{"compound": "tetragonal calcium silver zinc silicide CaAgZnSi2", "space_group": "I-4m2", "system": "+3% biaxial strain parallel to (001)", "method": "HSEsol", "lowest optical phonon at the zone centre (negative if imaginary) [cm⁻¹]": 77.97}
{"compound": "In2Al3As3P2", "space_group": "R3m", "system": "+1% biaxial strain in the (0001) plane, other dimensions held", "method": "r2SCAN", "lowest optical phonon at the zone centre (negative if imaginary) [cm⁻¹]": 43.92, "mean electronic relative permittivity": 8.919, "long-wavelength refractive index (mean over directions)": 2.986}
{"compound": "In4P3Sb", "space_group": "Pmm2", "system": "on the lattice of In4As3Sb", "method": "PET-MAD-S 1.6 (machine-learned potential)", "lowest optical phonon at the zone centre (negative if imaginary) [cm⁻¹]": 51.03}
{"compound": "cubic intermetallic NbCo4Al", "space_group": "F-43m", "method": "MACE-MPA-0 (machine-learned potential)", "lowest optical phonon at the zone centre (negative if imaginary) [cm⁻¹]": 16.41}
{"compound": "In4GaN5", "space_group": "Imm2", "method": "PET-OMat-S (machine-learned potential)", "lowest optical phonon at the zone centre (negative if imaginary) [cm⁻¹]": 79.57}
{"compound": "defect chalcopyrite ZnGa2Se4", "space_group": "I-4", "method": "r2SCAN", "lowest optical phonon at the zone centre (negative if imaginary) [cm⁻¹]": 82.01, "mean lattice thermal conductivity at 300 K [W/(m K)]": 8.408, "lattice thermal conductivity across the c axis at 300 K [W/(m K)]": 7.538, "lattice thermal conductivity along the c axis at 300 K [W/(m K)]": 10.15, "mean lattice thermal conductivity at 300 K with a single isotope of each element [W/(m K)]": 8.672}
{"compound": "rhombohedral vanadium aluminum carbide V2AlC", "space_group": "R-3m", "method": "r2SCAN", "lowest optical phonon at the zone centre (negative if imaginary) [cm⁻¹]": 178.3}
{"compound": "Cr3Al", "space_group": "Fm-3m", "method": "PBEsol", "remark": "doubtful", "lowest optical phonon at the zone centre (negative if imaginary) [cm⁻¹]": 201.2}